ε-CoSi, boron substituting for silicon
functional: RPBE
remark: not checked against measurements
P_min, lowest principal value of the elastic dipole tensor P_ij (P > 0 for expansion): -8.8 eV
median of the three elastic dipole tensor eigenvalues (positive when the crystal tends to expand): -5.2 eV
highest principal component of the elastic dipole tensor, P_max (positive for expansion of the host): -5.2 eV

3C-SiC, oxygen substituting for carbon neighboring a hydrogen interstitial, most favourable atomic arrangement for each defect charge
functional: HSE06
remark: the pair may not be bound; not checked against measurements
lowest eigenvalue of the elastic dipole tensor in charge state +3, with the Fermi level at the VBM (positive for lattice expansion): -3.1 eV
elastic dipole tensor, middle principal component, q = +3, E_F at VBM, positive if the defect expands the lattice: 3.1 eV
elastic dipole tensor, max. principal value (q = +3, E_F at VBM, > 0 for expansion): 4.8 eV